DFT results

When Nb2CN in Pmmn, #59 is calculated with DFT-r2SCAN, the density of states within about 0.2 eV of the Fermi energy is 0.397 states/eV per atom.

We ran optB88-vdW on a CsCl-type RuSi(110) slab in Pm-3m, #221 (thickness t = 8.2 Å) (remark: doubtful) and found that its density of states within about 0.2 eV of the Fermi energy is 0.456 states/eV per atom.

We ran DFT-PBE on an ultrathin sheet of InVSe4 in P2/m, #10 (1L) and found that its density of states within about 0.2 eV of the Fermi energy is 0.568 states/eV per atom, its spin polarisation near the Fermi level is 42.95 % and its largest local spin magnetic moment μ_spin is 0.849 μB.

We ran DFT (LDA) on a ThCr2Si2-type BaCo2As2(101) slab in I4/mmm, #139 (thickness t = 11.4 Å) and found that its density of states within about 0.2 eV of the Fermi energy is 0.849 states/eV per atom and its largest local spin magnetic moment μ_spin is 0.005 μB.

We ran DFT-PBEsol on PtNiGe2 in Pmn21 and found that its density of states within about 0.2 eV of the Fermi energy is 0.303 states/eV per atom.

We ran DFT-PBE on GaAlNAs in P3m1 and found that its density of states within about 0.2 eV of the Fermi energy is 0.136 states/eV per atom and its average Fermi velocity is 3.875 10⁵ m/s.

We ran revPBE on an AuIn(110) slab in P4/mmm, #123 (thickness t = 10.7 Å) and found that its density of states within about 0.2 eV of the Fermi energy is 0.325 states/eV per atom.

When Ta2NbGe6 in C222 is calculated with DFT-PBEsol, the density of states within about 0.2 eV of the Fermi energy is 0.394 states/eV per atom.

We ran DFT-PBEsol on a CaF2-type PtAl2(111) slab (thickness t = 17.0 Å) and found that its density of states within about 0.2 eV of the Fermi energy is 0.416 states/eV per atom.

When a C49 TiSi2(001) slab (thickness t = 7.1 Å) is calculated with DFT (LDA), the density of states within about 0.2 eV of the Fermi energy is 0.451 states/eV per atom.

When a VWMoSi6(100) slab in Fmm2, #42 (thickness t = 4.5 Å) is calculated with r2SCAN+SOC, the density of states within about 0.2 eV of the Fermi energy is 0.637 states/eV per atom.

When the (110) surface of Al in Fm-3m (5.7 Å film) is calculated with DFT-PBE (remark: doubtful), the density of states within about 0.2 eV of the Fermi energy is 0.260 states/eV per atom.

We ran DFT-PBEsol on the (101) surface of MnSn2 in I4/mcm (10.3 Å film) and found that its density of states within about 0.2 eV of the Fermi energy is 0.611 states/eV per atom, its spin polarisation near the Fermi level is -22.86 % and its largest local spin magnetic moment μ_spin is 2.750 μB.

When a NbS2(100) slab in P42/mnm, #136 (thickness t = 6.0 Å) is calculated with DFT-PBEsol, the density of states within about 0.2 eV of the Fermi energy is 0.582 states/eV per atom.

We ran DFT-PBEsol on ScNi2Si2 in I4/mmm and found that its density of states within about 0.2 eV of the Fermi energy is 0.688 states/eV per atom.

When ZrAgZnC2 in I-4m2, #119 is calculated with revPBE, the density of states within about 0.2 eV of the Fermi energy is 0.435 states/eV per atom.

We ran rev-vdW-DF2 on a thin film exposing the (100) face of TaW (about 11 Å thick, with niobium in place of the outermost tungsten) and found that its density of states within about 0.2 eV of the Fermi energy is 1.153 states/eV per atom.

We ran DFT-PBEsol on a (001) film of ScS (about 8 Å thick, with Sn for the outermost Sc) and found that its density of states within about 0.2 eV of the Fermi energy is 0.435 states/eV per atom.

When a W(110) slab (thickness t = 11.2 Å) is calculated with PW91, the density of states within about 0.2 eV of the Fermi energy is 0.673 states/eV per atom.

We ran DFT-PBE on a FeCoNi(100) slab in I4mm, #107 (thickness t = 5.0 Å) and found that its density of states within about 0.2 eV of the Fermi energy is 1.278 states/eV per atom, its spin polarisation near the Fermi level is -71.30 % and its largest local spin magnetic moment μ_spin is 2.887 μB.

We ran DFT-PBEsol on a W2GeSi3(010) slab in Amm2, #38 (thickness t = 9.2 Å) (remark: doubtful) and found that its density of states within about 0.2 eV of the Fermi energy is 0.508 states/eV per atom.

We ran DFT-PBEsol on a Co2Ge(010) slab in Pnma, #62 (thickness t = 3.8 Å) and found that its density of states within about 0.2 eV of the Fermi energy is 0.950 states/eV per atom, its spin polarisation near the Fermi level is -53.51 % and its largest local spin magnetic moment μ_spin is 1.516 μB.

We ran PBEsol+D3(BJ) on a GaSb(110) slab in P4/mmm, #123 (thickness t = 11.6 Å) and found that its density of states within about 0.2 eV of the Fermi energy is 0.455 states/eV per atom.

We ran DFT (LDA) on an InAl2N2As(11-20) slab in P3m1, #156 (thickness t = 8.7 Å) and found that its density of states within about 0.2 eV of the Fermi energy is 0.065 states/eV per atom.

We ran DFT-PBEsol on the (001) surface of orthorhombic PtSi in Pnma (5.9 Å film) and found that its density of states within about 0.2 eV of the Fermi energy is 0.528 states/eV per atom.

We ran DFT-PBEsol on a TaNb2C3(001) slab in I4/mmm, #139 (thickness t = 6.7 Å) and found that its density of states within about 0.2 eV of the Fermi energy is 0.381 states/eV per atom.

We ran LDA+SOC on Ta2ZnS4 in P-3m1, #164 (remark: doubtful) and found that its density of states within about 0.2 eV of the Fermi energy is 0.164 states/eV per atom.

When an eta-AuSn4(110) slab in Ccce, #68 (thickness t = 5.8 Å) is calculated with DFT-PBEsol (remark: doubtful), the density of states within about 0.2 eV of the Fermi energy is 0.461 states/eV per atom.

We ran DFT (LDA) on a beta-PtAl(110) slab (thickness t = 17.3 Å) and found that its density of states within about 0.2 eV of the Fermi energy is 0.356 states/eV per atom.

When a sheet of MoVS4 in Pmma (3 layers) is calculated with PBE+D3(BJ), the density of states within about 0.2 eV of the Fermi energy is 0.534 states/eV per atom.

We ran DFT-PBE on a B2 TiOs(110) slab (thickness t = 13.0 Å) and found that its density of states within about 0.2 eV of the Fermi energy is 0.614 states/eV per atom.

When a CsCl-type BeNi(110) slab (thickness t = 9.1 Å) is calculated with vdW-DF-cx, the density of states within about 0.2 eV of the Fermi energy is 0.429 states/eV per atom.